With OFR2, we obtain for FeAg2 (#62) (remark: doubtful: it includes the strain energy of another functional's geometry) an enthalpy of formation of 0.28 eV/atom.
Calculations on MgCu4In (#216) with GGA-PBEsol yield an enthalpy of formation of -0.12 eV/atom.
With PET-OMAD-S (machine-learned potential), we obtain for CdAg3 (Pm-3m) an enthalpy of formation of -0.06 eV/atom.
Calculations on BaNiPb2 (#63) with GGA-PBEsol yield an enthalpy of formation of -0.32 eV/atom.
Calculations on LiCo2IO6 (#146) with HSE06 hybrid DFT yield an enthalpy of formation of -0.98 eV/atom.
With HSE06 hybrid DFT, we obtain for SrTa2P2O11 (Cm) an enthalpy of formation of -2.87 eV/atom.
With GGA-PBEsol, we obtain for Ta2FeIr2CoAl2 (#115) an enthalpy of formation of -0.57 eV/atom.
With GGA-PBEsol, we obtain for Na6O2ClBr (Cmmm) an enthalpy of formation of -1.46 eV/atom.
Calculations on Hf4TiS4Se6 (#156) with vdW-DF-cx (remark: doubtful: it includes the strain energy of another functional's geometry) yield an enthalpy of formation of -1.52 eV/atom.
With HSE06 hybrid DFT, we obtain for BaPbSnO4 (#36) an enthalpy of formation of -1.86 eV/atom.
Calculations on ordered Mg0.125Zn0.875Se (#121) with GGA-PBEsol yield an enthalpy of formation of -0.73 eV/atom.
Calculations on BaGa2O4 (Pnma) with r2SCAN meta-GGA yield an enthalpy of formation of -2.26 eV/atom.
With r2SCAN meta-GGA, we obtain for FeAl2B2 (#127) an enthalpy of formation of -0.13 eV/atom.
With vdW-DF2, we obtain for HfZrGa2 (C2) (remark: doubtful: it includes the strain energy of another functional's geometry) an enthalpy of formation of -0.34 eV/atom.
With DFT-LDA, we obtain for RhGa2 (#225) an enthalpy of formation of -0.41 eV/atom.
Calculations on Ru3Ni2Al5 (#10) with r2SCAN meta-GGA yield an enthalpy of formation of -0.78 eV/atom.